Computed values

Compound, System, Theory, Remark, "Trap energy E_T − E_V for the 0/-1 transition, with E_V of 4H-SiC [eV]"
Si vacancy near the interface of nitrided SiO2 on the polar faces of 4H-SiC, "3.8 Å into the 4H-SiC from interface 2, the C face, (000-1), of 4H-SiC against nitrided SiO2, at a site bonded to 4 C", TASK, one site in one model; a metastable level in HSE06; the defect moves or rebonds away from this site; the same calculation in HSE06 missed its lab check, 0.87